BaMn2N2 in P21/m was studied in DFT-r2SCAN, where its largest atomic magnetic moment equals 3.38 Bohr magnetons and its saturation magnetization equals 0.00 T.